| compound | symmetry | method | result |
|---|---|---|---|
| NpRb5O6 | C2/m | r2SCAN meta-GGA | minimum Np–O interatomic distance 2.03 Å; minimum Rb–O interatomic distance 2.78 Å |
| Pd5TaMg4 | P4/mmm | r2SCAN meta-GGA | minimum Mg–Pd interatomic distance 2.73 Å; minimum Ta–Pd interatomic distance 2.81 Å |
| PdIr3Hf4 | Pm | r2SCAN meta-GGA | minimum Hf–Ir interatomic distance 2.61 Å; minimum Hf–Pd interatomic distance 2.70 Å |
| AcGaTiO5 | C2/c | r2SCAN meta-GGA | minimum Ga–O interatomic distance 1.84 Å; minimum Ti–O interatomic distance 1.90 Å; minimum Ac–O interatomic distance 2.52 Å |
| CrCoF6 | P-1 | r2SCAN+U | minimum Cr–F interatomic distance 1.90 Å; minimum Co–F interatomic distance 1.91 Å |
| Ga2TlKI4 | P2/m | r2SCAN+rVV10 | minimum Ga–I interatomic distance 3.29 Å; minimum K–I interatomic distance 3.46 Å; minimum Tl–I interatomic distance 3.47 Å |
| Pd4Zr2HfAs4 | Pm | r2SCAN meta-GGA | minimum Pd–As interatomic distance 2.48 Å; minimum Zr–As interatomic distance 2.65 Å; minimum Hf–As interatomic distance 2.77 Å |
| NiTlCl3 | P63/mmc | r2SCAN+U | minimum Ni–Cl interatomic distance 2.41 Å; minimum Tl–Cl interatomic distance 3.44 Å |
| R-phase Al30Mg23 | - | r2SCAN meta-GGA | minimum Al–Al interatomic distance 2.63 Å; minimum Mg–Al interatomic distance 2.81 Å; minimum Mg–Mg interatomic distance 3.08 Å |
| AgIrMg5 | P4/mmm | r2SCAN meta-GGA | minimum Mg–Ir interatomic distance 2.69 Å; minimum Mg–Mg interatomic distance 2.78 Å; minimum Mg–Ag interatomic distance 2.95 Å |
| Al3RhMg2 | P63/mmc | r2SCAN meta-GGA | minimum Rh–Al interatomic distance 2.58 Å; minimum Mg–Al interatomic distance 3.00 Å |
| Zn6YCa2 | P6/mmm | r2SCAN meta-GGA | minimum Zn–Zn interatomic distance 2.55 Å; minimum Ca–Zn interatomic distance 3.15 Å; minimum Y–Zn interatomic distance 3.15 Å |
| ZnSc2YO | P4/mmm | r2SCAN meta-GGA | minimum Sc–O interatomic distance 2.20 Å; minimum Y–O interatomic distance 2.32 Å; minimum Y–Zn interatomic distance 3.11 Å |
| Na2FeIO6 | P21/c | r2SCAN meta-GGA | minimum I–O interatomic distance 1.88 Å; minimum Fe–O interatomic distance 2.00 Å; minimum Na–O interatomic distance 2.32 Å |
| SnZn4Ag3Sr2 | P-4m2 | r2SCAN meta-GGA | minimum Ag–Zn interatomic distance 2.59 Å; minimum Zn–Sn interatomic distance 2.73 Å; minimum Sr–Zn interatomic distance 3.39 Å |
| AgSr4 | I4/m | r2SCAN meta-GGA | minimum Sr–Ag interatomic distance 3.43 Å |
| KFeS2O9 | P21/m | r2SCAN+U | minimum O–O interatomic distance 1.44 Å; minimum S–O interatomic distance 1.44 Å; minimum Fe–O interatomic distance 1.90 Å; minimum K–O interatomic distance 2.66 Å |
| Zr3Ni | P4/mmm | r2SCAN meta-GGA | minimum Zr–Ni interatomic distance 2.78 Å; minimum Zr–Zr interatomic distance 3.15 Å |
| NiMnV6 | P4/mmm | r2SCAN meta-GGA | minimum V–Mn interatomic distance 2.53 Å; minimum V–V interatomic distance 2.53 Å; minimum V–Ni interatomic distance 2.55 Å |
| Au2Ga2Al | P63/mmc | r2SCAN meta-GGA | minimum Au–Ga interatomic distance 2.59 Å; minimum Au–Al interatomic distance 2.72 Å |
| PaNiBiO6 | P312 | r2SCAN+U | minimum Ni–O interatomic distance 2.08 Å; minimum Bi–O interatomic distance 2.10 Å; minimum Pa–O interatomic distance 2.20 Å |
| Cu4BaSe3 | Cmcm | r2SCAN meta-GGA | minimum Cu–Se interatomic distance 2.38 Å; minimum Ba–Se interatomic distance 3.31 Å |
| CrNb3 | R-3m | r2SCAN meta-GGA | minimum Nb–Nb interatomic distance 2.76 Å; minimum Nb–Cr interatomic distance 2.77 Å |
| Al28V | I-43m | r2SCAN meta-GGA | minimum Al–Al interatomic distance 2.58 Å; minimum V–Al interatomic distance 2.87 Å |